According to r2SCAN, AuLi8 (I4/mmm) has a density of states within about 0.2 eV of the Fermi level of 0.373 states/eV per atom.
According to r2SCAN, Ba3PbO4 (Cmmm) has an energy of formation of -2.3 eV per atom.
According to PBEsol, Pb3HgSe4 (P4/mmm) has a volume of 27 Å³ per atom.
According to optPBE-vdW, Mg2Hf2Pt4SbAs3 (C2) (-2.4% biaxial strain in the (001) plane) has a volume of 20 Å³ per atom.
At the PBEsol+U level, BaCaMnO4 (I4mm) (constrained to the BaSrMnO4 lattice) shows a largest spin moment on one atom of 3.036 μB.
At the SevenNet-0 (machine-learned potential) level, CaLaPTe (R3m) shows a lowest optical phonon at the zone centre (negative if imaginary) of 82.13 cm⁻¹.
At the HSE06 level, Nb4W2CoAg (R-3m) (on the lattice of Nb4W2CoCu) shows a density of states within about 0.2 eV of the Fermi level of 0.487 states/eV per atom, a spin polarisation near the Fermi level of 14.77 % and a largest spin moment on one atom of 1.909 μB.
According to PBEsol, As2InSe4Cl (C2/m) has a bulk modulus of 35 GPa.